Simulation summary

Q: What does OFR2 give for orthorhombic Pt₈CoAuZn₆ (space group Cmmm, no. 65) (remark: doubtful: it includes the strain energy of another functional's geometry)?
A: The energy of formation is -0.41 eV/atom.

Task: estimate the DFT-PBEsol result for monoclinic Li₂CdSiTe₂Se₂ (space group C2, no. 5).
Answer: energy of formation -0.64 eV/atom

Q: What does DFT-HSE06 give for tetragonal VPt₃Zn₂ (space group P4/mmm, no. 123) (remark: doubtful: it includes the strain energy of another functional's geometry)?
A: The energy of formation is -0.68 eV/atom.

Q: What does MS-PBEl give for SrCaScCuO6 (space group F-43m)?
A: The energy of formation is -2.00 eV/atom.